First-principles data

Calculations on a BaMg5Tl2(121) slab in No. 71 with DFT (r2SCAN) yield an E_surf of 0.66 J/m2.
Calculations on a spinel ZnGa2O4(110) slab with DFT (r2SCAN) yield an E_surf of 1.65 J/m2.
With DFT (r2SCAN), we obtain for a Cu27Ag13(110) slab in No. 1 an E_surf of 1.36 J/m2.
Calculations on an ordered InSb0.5P0.5(102) slab in No. 122 with r²SCAN+rVV10 yield an E_surf of 0.67 J/m2.